Simulation summary

The band of the Mo-Cl stretch of Cl bonded to Mo (mixed with the Mo-S stretch of SH bonded to Mo; one mode per cell) at the reacting site after the step O-MoOCl3* + H2S → O-MoOCl2(SH)* + HCl (earlier: MoOCl4 binds at O-H and loses Cl as HCl) on α-cristobalite SiO2(101) with 4.9 single silanols per nm² (1.6 nm² cell) was studied in rev-vdW-DF2 (remark: not checked against measurements; the product may have lower forms; less sure, as it couples to atoms that were held), where its IR band intensity per simulation cell (electric field along the surface normal) equals 0.1 km/mol.

The band of the Si-H stretch of SiH bonded to three Si (one mode per cell) at the reacting site after the step SiH3CH3(g) → SiH2CH3* + H* (at the two atoms of one dimer (bare Si and bare Si)) on clean Si(001)-2×1 (2.4 nm² cell) was studied in r²SCAN+rVV10 (remark: not checked against measurements; the product may have lower forms), where its IR band intensity per simulation cell (electric field along the surface normal) equals 11 km/mol.

The band of the N-H stretch of hydrogen-bonded NH2 bonded to Hf and Si (one mode per cell) at the reacting site after the step N-HfCl2(NH2)* + NH3 → N-HfCl(NH2)2* + HCl (earlier: HfCl4 binds at N-H and loses Cl as HCl, then NH3 replaces the grafted group's Cl with NH2, releasing HCl) on β-Si₃N₄(0001) functionalized with NH₂ at 6.0/nm² and NH at 6.0/nm² (supercell cross-section 1.5 nm²) was studied in r²SCAN+rVV10 (remark: not checked against measurements; the product may have lower forms), where its IR band intensity per simulation cell (electric field along the surface normal) equals 13 km/mol.